As on Ga's site with added H near the interface of Al2O3 on As-terminated In0.5Ga0.5As(001), top interface Al2O3/In0.5Ga0.5As(001) with As termination, no. 1, 8.3 Å on the In0.5Ga0.5As side by HISS (remark: one site in one model; a metastable level in HSE06; the same calculation in HSE06 missed its lab check) -> Fermi level position above the In0.5Ga0.5As VBM where the stable charge state changes between 0 and -1 0.82 eV